Simulation summary

Compound  Symmetry  Case  Theory  Remark  Result
ordered Hf0.5Zr0.5O2  Pc  N-for-O substitution (N(O)), Hf2Zr2-coordinated O site (⟨d⟩ 2.19 Å), then after e⁻ capture a Hf2Zr2-coordinated O site (⟨d⟩ 2.19 Å), net magnetization 0 μB at charge +5, 1 μB at charge +4, charge +4 in a metastable form  r²SCAN  it has rearranged away from the named sites; one charge is never the lowest (negative U); an unsure charge correction; one vibration describes it poorly; a lower structure may be missing; from an extrapolated curve; such values missed their lab check  Huang–Rhys factor in charge state +5, starting from the geometry of charge state +4 19; Huang–Rhys factor in charge state +4, starting from the geometry of charge state +5 120
ferroelectric orthorhombic hafnium dioxide  -  Mg-for-Hf substitution (Mg(Hf)), spin magnetic moments of 0 and 1 μB in charge states 0 and -1, respectively  HSE  one charge is never the lowest (negative U); one vibration describes it poorly; from an extrapolated curve; such values missed their lab check  Huang–Rhys factor in charge state 0, starting from the geometry of charge state -1 41
2H-aluminium nitride  -  O interstitial (O(i)), spin magnetic moments of 0 and 1 μB in charge states 0 and -1, respectively  HISS  one charge is never the lowest (negative U); one vibration describes it poorly; from an extrapolated curve; such values missed their lab check  Huang–Rhys factor in charge state -1, starting from the geometry of charge state 0 91
α-quartz SiO2  P3221  P on Si's site next to interstitial H, net spin 0 μB at charge 0 and 1 μB at charge -1  r²SCAN  one charge is never the lowest (negative U); one vibration describes it poorly; such values missed their lab check  Huang–Rhys factor in charge state 0, starting from the geometry of charge state -1 81; effective vibrational quantum ħΩ at charge 0 along the generalized coordinate Q between charge states 0 and -1 25 meV; effective vibrational quantum ħΩ at charge -1 along the generalized coordinate Q between charge states 0 and -1 35 meV; FWHM at 0 K of the luminescence from hole capture by a centre of charge -1 0.66 eV
cubic zinc telluride  -  Cl-for-Te substitution (Cl(Te)), spin magnetic moments of 1 and 0 μB in charge states 0 and -1, respectively  HSE  one charge is never the lowest (negative U); one vibration describes it poorly; from an extrapolated curve; such values missed their lab check  Huang–Rhys factor in charge state -1, starting from the geometry of charge state 0 81
cubic yttrium(III) oxide  -  Zn-for-Y substitution (Zn(Y)), Y site type: 6 × O at mean 2.28 Å, spin polarization 0 μB at q = -1 and 1 μB at q = -2  DD-r²SCAN  it has rearranged away from the named sites; one charge is never the lowest (negative U); one vibration describes it poorly; from an extrapolated curve; such values missed their lab check  Huang–Rhys factor in charge state -2, starting from the geometry of charge state -1 72
sapphire (aluminium oxide)  -  Te-for-O substitution (Te(O)), spin magnetic moments of 0 and 1 μB in charge states 0 and -1, respectively  r²SCAN  one charge is never the lowest (negative U); one vibration describes it poorly; one charge would lose its carrier to a band; such values missed their lab check  Huang–Rhys factor in charge state 0, starting from the geometry of charge state -1 86; effective vibrational quantum ħΩ at charge 0 along the generalized coordinate Q between charge states 0 and -1 27 meV; effective vibrational quantum ħΩ at charge -1 along the generalized coordinate Q between charge states 0 and -1 30 meV; FWHM at 0 K of the luminescence from hole capture by a centre of charge -1 0.66 eV
hexagonal La2O3  P-3m1  Ti on La's site, net spin 1 μB at charge 0 and 0 μB at charge -1, in a metastable form at charge 0  DD-r²SCAN  the spin is unsure; a lower electronic state was found; one vibration describes it poorly; such values missed their lab check  Huang–Rhys factor in charge state 0, starting from the geometry of charge state -1 39; effective vibrational quantum ħΩ at charge 0 along the generalized coordinate Q between charge states 0 and -1 26 meV; Huang–Rhys factor in charge state -1, starting from the geometry of charge state 0 73; effective vibrational quantum ħΩ at charge -1 along the generalized coordinate Q between charge states 0 and -1 18 meV
zinc-blende GaAs  F-43m  Zn on Ga's site next to a vacancy of As, net spin 1 μB at charge +1 and 0 μB at charge 0, in a metastable form at charge 0  HISS  one charge is never the lowest (negative U); one vibration describes it poorly; from an extrapolated curve; such values missed their lab check  Huang–Rhys factor in charge state +1, starting from the geometry of charge state 0 81
indium gallium zinc oxide  P2/m  Li-for-Zn substitution complexed with a Li-for-Zn substitution (Li(Zn)–Li(Zn)), ordered cation arrangement, net magnetization 0 μB (q = 0), 1 μB (q = -1), local-minimum rather than ground-state structure for q = -1  HSE  one vibration describes it poorly; from an extrapolated curve; such values missed their lab check  Huang–Rhys factor in charge state 0, starting from the geometry of charge state -1 27; Huang–Rhys factor in charge state -1, starting from the geometry of charge state 0 99
β-Si3N4  P63/m  P on Si's site next to interstitial O, net spin 1 μB at charge -2 and 0 μB at charge -3, in a metastable form at charge -3  HISS  one charge is never the lowest (negative U); one vibration describes it poorly; such values missed their lab check  Huang–Rhys factor in charge state -2, starting from the geometry of charge state -3 61; effective vibrational quantum ħΩ at charge -2 along the generalized coordinate Q between charge states -2 and -3 32 meV; Huang–Rhys factor in charge state -3, starting from the geometry of charge state -2 38; effective vibrational quantum ħΩ at charge -3 along the generalized coordinate Q between charge states -2 and -3 56 meV; FWHM at 0 K of the luminescence from hole capture by a centre of charge -3 0.56 eV
diamond cubic elemental silicon  Fd-3m  Au substitutional complexed with interstitial Si (Au(Si)–Si(i)), net magnetization 1 μB (q = 0), 0 μB (q = -1), metastable geometry for q = 0  DD-r²SCAN  it has rearranged away from the named sites; one charge is never the lowest (negative U); one vibration describes it poorly; such values missed their lab check  Huang–Rhys factor in charge state 0, starting from the geometry of charge state -1 43; effective vibrational quantum ħΩ at charge 0 along the generalized coordinate Q between charge states 0 and -1 7 meV; Huang–Rhys factor in charge state -1, starting from the geometry of charge state 0 36; effective vibrational quantum ħΩ at charge -1 along the generalized coordinate Q between charge states 0 and -1 11 meV; emission bandwidth at 0 K for electron capture by a center of charge 0 0.06 eV